{"compound": "Si–N bond cleavage in SiF3-NHSiH3 (a silicon nitride cluster model) by OH⁻ with N(CH3)4⁺ in aqueous solution", "system": "associative mechanism, 3 additional explicit waters, preformed etchant complex at 1 mol/L", "method": "LC-ωPBE-D3(BJ)/SMD//B3LYP-D4", "remark": "this method missed its lab check; in ωB97M-V/SMD it lies below a neighboring minimum, so is no barrier from that side", "ΔG(separated reactants → H-transfer TS3) at 25 °C [kJ mol⁻¹]": -33.1, "free energy of the Si–N bond-breaking transition state TS4 relative to the isolated reactants at 25 °C [kJ mol⁻¹]": -36.2}
{"compound": "aqueous cleavage of the Si-O bond of Si(OH)3-OSiH3 (a cluster model of SiO2) by water (helped by acetic acid)", "system": "microsolvated by 3 extra waters, 1 mol/L etchant, associative route", "method": "PBE0-D3(BJ)/SMD//B3LYP-D4", "remark": "this method missed its lab check; in ωB97M-V/SMD it lies below a neighboring minimum, so is no barrier from that side", "ΔG(separated reactants → H-transfer TS3) at 25 °C [kJ mol⁻¹]": 70.6}
{"compound": "Si–N bond cleavage by aqueous OH⁻ in the silicon nitride cluster model Si(NH2)3-NHSiH3", "system": "microsolvated by 3 extra waters, 1 mol/L etchant, associative route", "method": "r2SCAN-D4/SMD//B3LYP-D4", "remark": "this method missed its lab check; in ωB97M-V/SMD it lies below a neighboring minimum, so is no barrier from that side", "ΔG‡ for Si-N bond cleavage via TS3 measured from the separated reactants at 25 °C [kJ mol⁻¹]": 61.2}
{"compound": "the aqueous cleavage of the Si-Ge bond of Si(OSiH3)3-GeH3 (a cluster model of SiGe under its native oxide) by HF", "system": "3 further explicit waters, etchant at 1 mol/L, associative path", "method": "ωB97M-V/SMD//B3LYP-D4", "remark": "this method missed its lab check; in ωB97M-V/SMD it lies below a neighboring minimum, so is no barrier from that side", "ΔG(separated reactants → H-transfer TS3) at 25 °C [kJ mol⁻¹]": 31.5}
{"compound": "the aqueous cleavage of the Si-O bond of Si(OH)F2-OSiH3 (a cluster model of SiO2) by HF2⁻ with NH4⁺", "system": "3 further explicit waters, etchant at 1 mol/L, its parts already together, associative path", "method": "ωB97M-V/SMD//B3LYP-D4", "remark": "this method missed its lab check; in ωB97M-V/SMD it lies below a neighboring minimum, so is no barrier from that side", "Gibbs free energy change at 25 °C from the separated reactants to the third transition state (2 H transfers) [kJ mol⁻¹]": 6.4, "relative Gibbs energy of TS4 (hydrogen transfer, 25 °C, separated reactants taken as zero) [kJ mol⁻¹]": 3.7}
{"compound": "cleavage of the Ga–P bond by HCl in water for the Ga(OH)2(H2O)-PH2 cluster model of GaP", "system": "explicit solvation by 3 extra waters, 1 molar etchant in preassociated form, bond from metal to entering group formed first", "method": "ωB97M-V/SMD//B3LYP-D4", "remark": "this method missed its lab check; in ωB97M-V/SMD it lies below a neighboring minimum, so is no barrier from that side; includes the metal's uptake of water; the metal may hold too few waters", "ΔG‡ for Ga-P bond cleavage via TS3 measured from the separated reactants at 25 °C [kJ mol⁻¹]": -37.3}
{"compound": "cleavage of the Ga–P bond by HF in water for the Ga(OH)2(H2O)-PH2 cluster model of GaP", "system": "microsolvated by 2 extra waters, 1 mol/L etchant, metal binds the entering ligand first", "method": "ωB97M-V/SMD//B3LYP-D4", "remark": "this method missed its lab check; in ωB97M-V/SMD it lies below a neighboring minimum, so is no barrier from that side; includes the metal's uptake of water; the metal may hold too few waters", "ΔG‡ for Ga-P bond cleavage via TS3 measured from the separated reactants at 25 °C [kJ mol⁻¹]": -15.6}
{"compound": "aqueous cleavage of the Si-O bond of Si(OH)3-OH by NH2OH (by its O)", "system": "microsolvated by 3 extra waters, 1 mol/L etchant, associative route", "method": "ωB97M-V/C-PCM//B3LYP-D4", "remark": "this method missed its lab check; in ωB97M-V/SMD it lies below a neighboring minimum, so is no barrier from that side", "ΔG‡ for Si-O bond cleavage via TS3 measured from the separated reactants at 25 °C [kJ mol⁻¹]": 71.7}
{"compound": "the aqueous cleavage of the B-O bond of BF2-OSi(OH)3 (a cluster model of borosilicate glass) by HF with H3O⁺", "system": "3 further explicit waters, etchant at 1 mol/L, its parts already together, associative path", "method": "ωB97M-V/SMD//B3LYP-D4", "remark": "this method missed its lab check; no saddle was found, so a constrained structure stands in for it", "ΔG‡ for B-O bond cleavage via TS3 measured from the separated reactants at 25 °C [kJ mol⁻¹]": 37.7}
{"compound": "aqueous cleavage of the Si-N bond of Si(SiH3)(NH2)2-NHSiH3 (a cluster model of silicon-rich nitride) by water", "system": "in neat water with 3 additional explicit waters, associative route", "method": "ωB97M-V/C-PCM//B3LYP-D4", "remark": "this method missed its lab check; in ωB97M-V/SMD it lies below a neighboring minimum, so is no barrier from that side", "ΔG(separated reactants → H-transfer TS3) at 25 °C [kJ mol⁻¹]": 36.6}
{"compound": "the aqueous oxidation of the Si-Sn bond of SiF3-SnH3 (a cluster model of SiGeSn) by HO2⁻", "system": "3 further explicit waters, etchant at 1 mol/L, multistep oxidation", "method": "PBE0-D3(BJ)/SMD//B3LYP-D4", "remark": "this method missed its lab check; no saddle was found, so a constrained structure stands in for it; in ωB97M-V/SMD it lies below a neighboring minimum, so is no barrier from that side", "relative Gibbs energy of the third transition state (Si-O bond formation, 25 °C, separated reactants = 0) [kJ mol⁻¹]": -50.2}
{"compound": "Si-O bond-breaking step in the acid hydrolysis of borosilicate glass by aqueous H3O⁺ (cluster model SiF3-OB(OH)2)", "system": "microsolvated by 3 extra waters, 1 mol/L etchant, associative route", "method": "PBE0-D3(BJ)/SMD//B3LYP-D4", "remark": "this method missed its lab check; in ωB97M-V/SMD it lies below a neighboring minimum, so is no barrier from that side; probably too high, as the hydronium must stay beside the bond", "ΔG(separated reactants → H-transfer TS3) at 25 °C [kJ mol⁻¹]": 55.8}
{"compound": "wet-etch step in which aqueous H3O⁺ hydrolyzes the Si-C bond of a Si(OH)3-CH2SiH3 cluster representing SiC or SiCO", "system": "3 additional explicit water molecules, 1 M etchant, dissociative pathway", "method": "PBE0-D3(BJ)/SMD//B3LYP-D4", "remark": "this method missed its lab check; in ωB97M-V/SMD it lies below a neighboring minimum, so is no barrier from that side; probably too high, as the hydronium must stay beside the bond", "ΔG(separated reactants → H-transfer TS3) at 25 °C [kJ mol⁻¹]": 123.1}
{"compound": "aqueous-phase Si–N bond cleavage by H2O in the silicon nitride model cluster Si(NH2)3-NHSi(OH)3", "system": "in neat water with 3 additional explicit waters, associative route", "method": "ωB97M-V/C-PCM//B3LYP-D4", "remark": "this method missed its lab check; in ωB97M-V/SMD it lies below a neighboring minimum, so is no barrier from that side", "ΔG(separated reactants → H-transfer TS3) at 25 °C [kJ mol⁻¹]": 23.9, "relative Gibbs energy of TS4 (hydrogen transfer, 25 °C, separated reactants taken as zero) [kJ mol⁻¹]": 37.4}
{"compound": "the aqueous cleavage of the Si-N bond of Si(NHSiH3)(OSiH3)(OH)-NHSiH3 (a cluster model of silicon oxynitride) by OH⁻", "system": "3 further explicit waters, etchant at 1 mol/L, associative path", "method": "ωB97M-V/C-PCM//B3LYP-D4", "remark": "this method missed its lab check; in ωB97M-V/SMD it lies below a neighboring minimum, so is no barrier from that side", "ΔG‡ for Si-N bond cleavage via TS3 measured from the separated reactants at 25 °C [kJ mol⁻¹]": 27.9}
{"compound": "aqueous-phase silicon–oxygen bond scission by HF with H3O⁺ participation in silicon oxynitride modeled as the Si(OSiH3)2(NH2)-OSiH3 cluster", "system": "associative mechanism, 3 additional explicit waters, preformed etchant complex at 1 mol/L", "method": "LC-ωPBE-D3(BJ)/SMD//B3LYP-D4", "remark": "this method missed its lab check; in ωB97M-V/SMD it lies below a neighboring minimum, so is no barrier from that side", "ΔG(separated reactants → H-transfer TS3) at 25 °C [kJ mol⁻¹]": -22.7}